SevenNet-l3i5 (machine-learned potential) predicts that the point defect Al_In in rhombohedral InKO2 [R-3m] (on 1 of 7 sublattice sites) has a substitution energy of -2.48 eV.
PET-OMat-S (machine-learned potential) gives the point defect Mn_W in orthorhombic Al3W [Pmm2] (on 1 of 8 sublattice sites) a substitution energy of -0.01 eV.
r²SCAN predicts that Pd substituting for Ni in Ti2NiB2 [P4/mbm] (1 in 8) has a substitution energy of 0.23 eV.
r²SCAN predicts that Zr substituting for Ti (site 3 of 3) in Ti3CrAl2C2 [P3m1] (1 in 12) has a substitution energy of 0.60 eV.
optB88-vdW predicts that Ni substituting for Co (6-fold site) in Hf4Co7Ge6 [Im-3m] (1 in 14) (remark: doubtful: it includes the strain energy of another functional's geometry) has a substitution energy of 0.20 eV.
HSE predicts that Ti substituting for Ta in TaNbW4 [P-3m1] (1 in 6) has a substitution energy of 0.25 eV.
optB88-vdW gives the point defect Cu_Ta in 2Ha-tantalum(IV) selenide (on 1 of 8 sublattice sites) (remark: doubtful: it includes the strain energy of another functional's geometry) a substitution energy of 2.78 eV.
r2SCAN+rVV10 predicts that the point defect Cl_N in tetragonal LaNNi [P42/mmc] (on 1 of 8 sublattice sites) has a substitution energy of 1.37 eV.
rev-vdW-DF2 predicts that the point defect In_Ti in trigonal PtS4Ti [P-3m1] (on 1 of 4 sublattice sites) has a substitution energy of 3.46 eV.
r2SCAN+rVV10 gives the point defect Nb_Sb in rhombohedral Sb2SnTe4 [R-3m] (on 1 of 8 sublattice sites) a substitution energy of -0.26 eV.
PET-OMat-S (machine-learned potential) predicts that the point defect Au_Zn (site 2 of 3) in orthorhombic GeIn3Sr2Zn4 [C222] (on 1 of 12 sublattice sites) has a substitution energy of -0.47 eV.
r2SCAN+SOC gives the point defect Pd_Rh (site 2 of 4) in rhombohedral Ca3InRh8 [R3m] (on 1 of 32 sublattice sites) (remark: doubtful: it includes the strain energy of another functional's geometry) a substitution energy of -0.43 eV.
r²SCAN predicts that the point defect Re_Ta in D022 tantalum trialuminide (on 1 of 9 sublattice sites) has a substitution energy of 0.94 eV.
vdW-DF-C09 predicts that Ge substituting for P (site 2 of 2) in LiTiP2O7 [P21] (1 in 8) (remark: doubtful: it includes the strain energy of another functional's geometry) has a substitution energy of 0.64 eV.
r2SCAN+D4 predicts that Ga substituting for Cd (site 3 of 3) in Cd3Hg4ZnS8 [Pm] (1 in 6) has a substitution energy of 0.88 eV.
mBEEF predicts that As substituting for Se (site 2 of 6) in MgCd2Se3 [Cm] (1 in 12) (remark: doubtful: it includes the strain energy of another functional's geometry) has a substitution energy of 2.24 eV.